Computed values

* Mg3ZnS3Se (Pmm2), -2% biaxial strain in the (001) plane: PET-MAD-S 1.6 (machine-learned potential) strain energy Es 3.613 meV atom⁻¹, average in-plane stress (σxx + σyy)/2 (tensile > 0) -1.297 GPa
* HfNbRu2Mo4 (P4/mmm): AM05 calculated band gap 0.0 eV
* NbMo2ReS8 (P-6m2): PET-OMat-S (machine-learned potential) (remark: doubtful: it includes the strain energy of another functional's geometry) ΔHf -0.7 eV/atom
* VNbO4 (Pmma), -1.5% uniaxial strain along [010]: MACE-MPA-0 (machine-learned potential) cell volume per atom 19 A^3/atom
* HgCuAs (P4/nmm): DFT-PBE unit-cell parameter a 3.935 Å, unit-cell edge length c 7.381 Å, D_calc 9.854 g/cm³, avg. NN distance rNN 2.503 Å, minimum first-shell distance around Hg 2.782 Å, d_max from Hg to its first coordination shell 2.889 Å
* VSnS4 (P3m1), -1% biaxial strain in the (0001) plane: PBE+D3(BJ) cell volume per atom 20 A^3/atom
* In4PAs3 (Pmm2), +1.2% biaxial strain in the (001) plane: r2SCAN+D3(BJ) calculated lowest direct bandgap 0.215 eV
* Na4AgAlSn2 (C2/m), -1% uniaxial strain along [001]: PET-OMAD-S (machine-learned potential) strain energy Es 0.299 meV atom⁻¹, σ_uniaxial (tensile > 0) -0.386 GPa